First-principles data

crystal; space group; experiment; functional; result
AuPd₆Ba₂Si; C2/m, no. 12; -; DFT-r2SCAN; "barium 5d density of states at the Fermi energy per eV per barium atom 0.21; palladium 4d density of states at the Fermi energy per eV per palladium atom 0.17; gold 5d density of states at the Fermi energy per eV per gold atom 0.063; silicon 3p density of states at the Fermi energy per eV per silicon atom 0.58"
SrBaTeS; R3m, no. 160; -; r²SCAN+rVV10; "shortest Sr–S distance 3.12 Å; shortest Ba–S distance 3.21 Å; shortest Sr–Te distance 3.30 Å"
InY₂; P6₃/mmc, no. 194; -; DFT-r2SCAN; "rigidity modulus 29.7 GPa; Young's modulus of elasticity 75.8 GPa; Poisson's ratio σ 0.28; crystallographic density D_x 5.70 g/cc; bulk modulus B 56.7 GPa; universal anisotropy factor A_U 0.70"
β-erbium dihydride; -; -; DFT-r2SCAN; "abs. cross section per particle volume (small sphere in water, 400–700 nm) 7.5 μm²/μm³; abs. cross section per particle volume (small sphere in water, 700–1350 nm) 34 μm²/μm³"
FeVO4·H2O; P-1; density = 3.28 g/cm³ (schubnelite); r²SCAN+U; "rigidity modulus 41.4 GPa; Young's modulus of elasticity 102 GPa; Poisson's ratio σ 0.23; crystallographic density D_x 3.28 g/cc; bulk modulus B 60.0 GPa; universal anisotropy factor A_U 0.88"
Zn2InSbO6; R3; -; DFT-r2SCAN; "second-order elastic constant C11 313 GPa; second-order elastic constant C12 155 GPa; second-order elastic constant C13 120 GPa; second-order elastic constant C33 255 GPa; second-order elastic constant C44 66.3 GPa; second-order elastic constant C14 3.6 GPa"
Pd₄Y₃Ca; P4/mmm, no. 123; -; DFT-r2SCAN; density of states at the Fermi energy 0.53 per eV per atom
YSr₃Se₄; Cmmm, no. 65; -; r²SCAN+rVV10; "ε″ (interband, 0.5 eV) 0.13; ε″ (interband, 0.75 eV) 0.13; ε″ (interband, 1 eV) 1.8; ε″ (interband, 1.25 eV) 0.89; ε″ (interband, 1.5 eV) 0.63; ε″ (interband, 2 eV) 0.43"
HgC2NH8Br3; P21/m; -; r²SCAN+rVV10; "mean Bader effective charge Q_B of N -1.12 e; mean Bader effective charge Q_B of H 0.21 e; mean Bader effective charge Q_B of Hg 0.69 e; mean Bader effective charge Q_B of C 0.12 e; mean Bader effective charge Q_B of Br -0.49 e"
Sb2(PO4)3; R-3; -; DFT-r2SCAN; "distance to the convex hull 35 meV atom⁻¹; cohesive energy E_c 4.87 eV per atom; crystallographic density D_x 3.81 g/cc; formation enthalpy with spin-orbit coupling -1.967 eV per atom"
SrZnBr4; I41/a; -; r²SCAN+rVV10; average volume per atom 29.5 Å^3/atom
CaSO₃ (calcium sulfite); P2₁/m, no. 11; -; DFT-HSE06; "calculated direct gap E_g^dir 5.81 eV; calculated energy gap including spin-orbit interaction 5.81 eV"
Hf₂MnSr₃O₉; P3̄m1, no. 164; -; r²SCAN+U shifted to the HSE06 gap; "long-wavelength index of refraction 2.09; electronic part of the relative permittivity (ε_el) 4.36; RI at 589 nm 2.15; long-wavelength birefringence 0.001; Δn at 589 nm 0.002; reciprocal dispersive power 25"
Pb₂CuB₂O₆; P2₁/c, no. 14; -; DFT-r2SCAN; "magnitude of the Cu spin magnetic moment with spin-orbit coupling 0.67 μB; spin contribution to the total magnetic moment with SOC 1.00 μB per formula unit"
Mo₃VTa; Cmcm, no. 63; -; DFT-r2SCAN; "plasma frequency ω_p 6.68 eV; rms electron group velocity at E_F 7.10 ×10⁵ m/s; ρ_0 × λ 8.41 ×10⁻¹⁶ Ω m²; minimum plasma energy ħω_p 6.00 eV; max. plasma freq. 7.27 eV; figure of merit ρλ along the optimal transport axis 7.26 ×10⁻¹⁶ Ω m²"
AuCu3-type In₃Y; -; -; DFT-r2SCAN; bulk modulus B_0 61 GPa